Simulation summary

LiNiZn3 (Cmcm) by r2SCAN -> crystal density 6.95 g/cm3, decomposition energy ΔE_d (compound minus competing phases) 22 meV per atom, energy of cohesion 2.33 eV atom⁻¹, D(E_F) 0.32 per eV per atom
LaYO3 (R3c) by r2SCAN -> magnetization M 0.0 μ_B/atom
OsAl2 (I4/mmm) by r2SCAN -> V/N 14 Å^3/atom
AgInSnSe4 (I-4) by r²SCAN+rVV10 -> ΔH_f -0.5 eV atom⁻¹
Fe5Pd7 (C2/m) by r2SCAN -> ΔH_f -0.1 eV atom⁻¹
Y6C3Te2 (C2/m) by r²SCAN+rVV10 -> crystal density 5.34 g/cm3, decomposition energy ΔE_d (compound minus competing phases) -2 meV per atom, energy of cohesion 5.85 eV atom⁻¹, D(E_F) 0.30 per eV per atom
DySb3S6 (P21/m) by r²SCAN+rVV10 with independent particles and HSE06's gap, where absorption reaches 1 per μm (remark: by direct transitions alone, 0.09 eV above the indirect gap) -> optical absorption edge taken at α = 1 μm⁻¹ 1.62 eV
MoRu3 (P-6m2) by phonons alone in r²SCAN, at 300 K -> r2SCAN electron mean free path at 300 K, including any spin-orbit correction 4.0 nm, ρ_ph(300 K) 17.68 micro-ohm cm